Compound	Case	Theory	Remark	Result
As2Se3 (amorphous)	one HF molecule, at one cell's lowest site, centred 2.96 Å from the nearest atom of the undisturbed glass, closest contact H to Se 2.20 Å, at rest	r²SCAN+rVV10	a learned potential made the glass	QTAIM charge of the molecule -0.10 e; intramolecular bond length 0.963 angstrom; max. glass-atom displacement 0.28 angstrom; distortion energy of the glass matrix 0.04 eV
HfO2 (amorphous)	one triplet O2 molecule, at one cell's bottleneck, in a ring of 4 Hf and 4 O atoms, centred 1.73 Å from the nearest atom of the undisturbed glass, closest contact O to O 2.17 Å, at the transition state	r²SCAN+rVV10	a learned potential made the glass; bonds of the glass change; the search can miss sites where the gas takes an electron or reacts; for the intact gas, which may also react with the glass; the gas is partly an ion, which semilocal DFT favours; some of the gas's spin passes to the glass; a lower path may be missing; the top is approximate, as no saddle converged	QTAIM charge of the molecule -0.54 e; molecular spin moment ratio μ_mol/μ_free 0.69; intramolecular bond length 1.312 angstrom; max. glass-atom displacement 0.98 angstrom; distortion energy of the glass matrix 1.41 eV; strain energy still stored in the matrix after removal of the gas species 0.24 eV